Simulation summary

(101) surface of α-cristobalite SiO2 with 4.9 Q³ silanols/nm², band of the bend of OH bonded to B and Hf (mixed with the bend of OH bonded to Hf and Si; the lower in wavenumber of 2 such; one mode per cell) at the reacting site after the step B-O-H* + HfCl4 → B-O-HfCl3* + HCl (earlier: BCl3 binds at O-H and loses Cl as HCl, then H2O replaces the grafted group's Cl with OH, releasing HCl (twice)), 1.6 nm² cell | PBEsol (remark: not checked against measurements; the product may have lower forms) | integrated IR absorption intensity per cell, polarised along the surface normal: 22 km/mol